Computed values

compound	symmetry	system	method	result
LaInF6	No. 225	+1% biaxial strain in the (001) plane	PBEsol	lowest zone-centre optic mode frequency (negative when imaginary) 42.54 cm⁻¹; ε_∞ (isotropic average) 2.074; long-wavelength refractive index n_∞ averaged over polarisation directions 1.440; double refraction (n_e − n_o) -0.001
tetragonal diplatinum silicide	-	-	HSE12	lowest zone-centre optic mode frequency (negative when imaginary) 143.2 cm⁻¹
cadmium hafnate	No. 148	+2.4% biaxial strain in the (10-10) plane	r2SCAN	lowest zone-centre optic mode frequency (negative when imaginary) 96.02 cm⁻¹
Li4CuNCl2	No. 71	-	PBEsol	lowest zone-centre optic mode frequency (negative when imaginary) 105.3 cm⁻¹
MgInAlTe4	I-4	-	PET-MAD-S 1.6 (machine-learned potential)	lowest zone-centre optic mode frequency (negative when imaginary) 55.77 cm⁻¹
Ta5Ru	No. 12	+3% uniaxial strain along [010], other dimensions held	r2SCAN	lowest zone-centre optic mode frequency (negative when imaginary) 115.2 cm⁻¹
LaNi3Cu2	No. 191	+1.2% biaxial strain in the (0001) plane	HSE06	lowest zone-centre optic mode frequency (negative when imaginary) 38.79 cm⁻¹
SnPb3STeSe2	No. 25	+1% uniaxial strain along [100]	r2SCAN	lowest zone-centre optic mode frequency (negative when imaginary) -44.79 cm⁻¹
GaPSe4	No. 112	at 0.5 GPa	rVV10	lowest zone-centre optic mode frequency (negative when imaginary) 43.51 cm⁻¹
ordered In1.5Al0.5Se3	No. 146	+0.75% biaxial strain in the (0001) plane	r2SCAN	lowest zone-centre optic mode frequency (negative when imaginary) 54.06 cm⁻¹
NbFe4Au	No. 216	-	r2SCAN	lowest zone-centre optic mode frequency (negative when imaginary) 118.2 cm⁻¹
WPt2Se4Te2	No. 12	-	r²SCAN+rVV10	lowest zone-centre optic mode frequency (negative when imaginary) -118.3 cm⁻¹
Pt2Cu2Al	No. 139	on the lattice of Co2Cu2Al	PET-OMat-S (machine-learned potential)	lowest zone-centre optic mode frequency (negative when imaginary) 112.7 cm⁻¹
Sr2HgP2	No. 139	-	PBEsol	lowest zone-centre optic mode frequency (negative when imaginary) 45.12 cm⁻¹
tetraarsenic triselenide	No. 166	at 4.5 GPa	r²SCAN+D3(BJ)	lowest zone-centre optic mode frequency (negative when imaginary) 41.69 cm⁻¹
LiBiOSe	No. 129	-	rVV10	lowest zone-centre optic mode frequency (negative when imaginary) 38.11 cm⁻¹
TiTaRuAl	No. 47	-	HISS	lowest zone-centre optic mode frequency (negative when imaginary) 144.5 cm⁻¹
CaMgZnAl	No. 216	at 3 GPa	PET-MAD-S 1.6 (machine-learned potential)	lowest zone-centre optic mode frequency (negative when imaginary) 114.1 cm⁻¹
AuOCl	P-1	-	r²SCAN+D3(BJ)	lowest zone-centre optic mode frequency (negative when imaginary) 99.48 cm⁻¹
Y4FeRuNi2	I4/mmm	-2.25% biaxial strain in the (110) plane	PBEsol	lowest zone-centre optic mode frequency (negative when imaginary) 85.75 cm⁻¹
Ag2CdSnS4	No. 6	+4.5% uniaxial strain along [100], other dimensions held	PBEsol	lowest zone-centre optic mode frequency (negative when imaginary) 33.26 cm⁻¹
ZrInSe	No. 129	-	r2SCAN	lowest zone-centre optic mode frequency (negative when imaginary) 45.51 cm⁻¹
K2BeGeTe4	I-4	+3% biaxial strain in the (001) plane	r2SCAN	lowest zone-centre optic mode frequency (negative when imaginary) 39.43 cm⁻¹; ε_∞ (isotropic average) 6.955; long-wavelength refractive index n_∞ averaged over polarisation directions 2.637
ordered In0.2Al0.8P0.2Sb0.8	No. 82	-	PET-MAD-S 1.6 (machine-learned potential)	lowest zone-centre optic mode frequency (negative when imaginary) 67.07 cm⁻¹